Calculated properties

Zr on Y's site in cubic Y2O3 (Ia-3) (in its lowest form at each charge) was studied in HSE06 (remark: its two charges lie on unlike sites or axes; not checked against measurements), where its (0/-) level relative to the valence band maximum equals 5.35 eV, its pressure coefficient of ε(0/-1) − E<sub>V</sub> equals 31 meV/GPa and its ∂(E<sub>CBM</sub> − ε(0/-1))/∂P equals -2 meV/GPa.
wurtzite GaN with 16.7% Ca and 16.7% Sn on the cation sublattice (cell and ions relaxed to zero stress, single Ga<sub>32</sub>Ca<sub>8</sub>Sn<sub>8</sub>N<sub>48</sub> SQS cell) was studied in LDA (remark: not checked against measurements; the gap is narrow, which makes responses unsure), where its electromechanical coupling factor kt² equals 4.4 %.
Within r2SCAN on HSE06 geometries, a carbon-on-oxygen substitution (C<sub>O</sub>) in HfO<sub>2</sub> (Pca2<sub>1</sub>) (charge -1, spin 1/2, on the O site with 4 Hf at a mean 2.18 Å, about C1 symmetry, nucleus: Hf with 6 O at 2.04 to 2.28 Å and 1 C at 2.19 Å, 2.19 Å from the atom with the most spin) (remark: the electron may be partly the host's own) is found to have a Voronoi spin population of the atom of 0.058 electrons.
Within PBEsol + defect scattering theory, SiZr (Cmcm) (remark: not checked against measurements; this defect holds the excess only above a site fraction of about 3e-15 at 400 °C) is found to have a residual resistivity increase per atomic percent of excess Si in the dilute limit, with Si antisites displaced off-centre from the Zr site accommodating the off-stoichiometry of 34.6 micro-ohm cm.
wurtzite GaN with 25% Mg and 25% Sn on the cation sublattice (zero pressure, one Ga<sub>24</sub>Mg<sub>12</sub>Sn<sub>12</sub>N<sub>48</sub> SQS, single-domain state) was studied in r2SCAN+rVV10 (remark: this method missed its lab check), where its 33 component of the piezoelectric strain tensor d equals 6.1 pm/V, its 31 component of the piezoelectric strain tensor d equals -2.8 pm/V, its 15 component of the piezoelectric strain tensor d equals -4.9 pm/V and its thin-film piezoelectric coefficient d33,f along c, substrate-clamped equals 4.28 pm/V.
A C atom (bonded to 3 H and C) of intact adsorbed EtSH on clean α-Al<sub>2</sub>O<sub>3</sub>(0001) (adsorbed at a surface density of 0.73 × 10¹⁴ per cm²) was studied in HSE06 ΔSCF on r2SCAN+rVV10 geometries (remark: its lab check passed, but had no case like this), where its C 1s binding energy (referenced to the vacuum level of the adsorbate-free surface, calibrated to one measured line) equals 290.57 eV.
Within HSE06 (partly with r2SCAN force constants) + T-matrix and Boltzmann transport, an antimony-on-boron substitution (Sb<sub>B</sub>) in zinc-blende BN (charge state q = 0) (remark: the same calculation in r2SCAN missed its lab check; from a small supercell, whose images affect the defect strongly) is found to have a lattice contribution to the thermal conductivity at 300 K with 1 × 10¹⁷ defects per cm³ of 895 W m⁻¹ K⁻¹, a phonon thermal conductivity at 300 K and a defect density of 1 × 10¹⁸ cm⁻³ of 833 W m⁻¹ K⁻¹, a lattice thermal conductivity at 300 K for a defect concentration of 1 × 10¹⁹ cm⁻³ of 590 W m⁻¹ K⁻¹ and a lattice thermal conductivity at 300 K for a defect concentration of 1 × 10²⁰ cm⁻³ of 226 W m⁻¹ K⁻¹.
A C atom (in C5MoO5; bonded to O and Mo; one of 3 alike) of reacted Mo(CO)6 (split into C5MoO5 (on Mo and O) and CO (on Mo)) on Mo(110), with half a layer of O in threefold hollows (2×1) (coverage 0.89 per nm²) was studied in RPBE ΔSCF on r2SCAN+rVV10 geometries (remark: not checked against measurements; other products may be lower), where its chemical shift ΔE<sub>b</sub> of the C 1s photoelectron line after adding the work function of the surface without adsorbates, taking C attached to O and Mo in gas-phase Mo hexacarbonyl as zero equals -2.36 eV.
polar orthorhombic (Pca21) HfO2 with Sr on 3.12% of the cation sites and compensating vacancies on 1.56% of the O sites (clamped to the polar phase's (111) plane at -2% biaxial strain, in its own lowest orientation, one quasi-random Hf31SrO63 cell) was studied in r2SCAN+rVV10, where its mean Bader charge on Sr atoms equals 1.58 e, its mean Bader charge on Hf atoms equals 2.72 e and its mean Bader charge on O atoms equals -1.36 e.
Within rev-vdW-DF2, CH<sub>3</sub>NH on the N/Ti-terminated (100) surface of TiN is found to have a Bader net charge Q<sub>ads</sub> of -0.51 e, a Δφ on adsorption at 1.07 nm² per adsorbate of 0.02 eV and a highest adsorbate normal-mode frequency (harmonic approximation) of 3408 cm-1.
Within PBEsol on r2SCAN geometries, vacancy-mediated ruthenium diffusion in N<sub>2</sub>TaTi (I4<sub>1</sub>/amd) (atomically ordered alloy, impurity substituting for nitrogen and paired with a vacant nitrogen site) (remark: the same calculation in r2SCAN missed its lab check; diffusion in real samples may be far faster) is found to have an equilibrium-vacancy diffusion activation energy with the chemical potential set by N<sub>2</sub> of 4.14 eV.
The reaction Al* + 3 F* + 3 HCOOH(g) → Al(HCOO)3(g) + 3 HF(g) at the added Al atom (originally bonded to 5 F) on α-AlF<sub>3</sub>(01-12) plus one AlF<sub>3</sub> unit (surface area of 1.92 nm² per cell) was studied in r2SCAN+rVV10 (remark: this method missed its lab check on which materials etch), where its overall reaction energy per removed atom equals 3.30 eV.
The band of the Ge-H stretch of GeH bonded to Ge and two Si (one mode per cell) at the reacting site after the step SiH4(g) → SiH3* + H* (at the two atoms of one dimer (bare Ge and bare Ge)) on (001) face of silicon (2×1 structure, rest of the surface covered with H) (in-plane cell area of 2.4 nm²) was studied in PBEsol (remark: not checked against measurements; the product may have lower forms), where its infrared band strength per cell for out-of-plane polarisation equals 18 km/mol.
antipolar orthorhombic Pbca ZrO<sub>2</sub> with a nickel cation fraction of 3.12% and a compensating oxygen-vacancy concentration of 1.56% of O sites (cell and ions relaxed to zero stress, single Zr<sub>31</sub>NiO<sub>63</sub> SQS cell) was studied in HSE06 on r2SCAN+rVV10 geometries (remark: not checked against measurements), where its theoretical VBM–CBM gap (counting any defect levels) equals 4.6 eV.
An N atom (in H3N2Ru; bonded to 2 H, N and Ru) of the adsorbed product of the step O-Ru(C5H5)* + N2H4 → O-Ru(NHNH2)* + CpH (earlier: RuCp2 binds at O-H and loses Cp as CpH) on OH-terminated α-cristobalite SiO<sub>2</sub>(101) bearing 4.9 single Si–OH groups per square nanometer (adsorbed at a surface density of 0.61 × 10¹⁴ per cm²) was studied in PBEsol ΔSCF on r2SCAN+rVV10 geometries (remark: not checked against measurements; the product may have lower forms), where its ΔBE(N 1s) vs. N bonded to 2 H and N in N<sub>2</sub>H<sub>4</sub>(g) equals 1.41 eV.
Interstitial Al in HfZrO4 (P21) (an ordered alloy) was studied in r2SCAN with HSE06 band edges + a polaron self-interaction correction (remark: a lower state may be missing; a charge may not be stable), where its ZPL energy for hole capture by the +2 charge state equals 4.45 eV, its lattice relaxation energy for hole capture by the +2 charge state equals 1.08 eV, its mean phonon energy ħω for hole capture at q = +2 equals 61 meV, its S (Huang–Rhys, lower bound) for h⁺ capture at q = +2 equals 17.8, its classical barrier for nonradiative hole capture in charge state +2 equals 2.64 eV and its PL band width W(300 K) for hole capture by the +2 state equals 0.66 eV.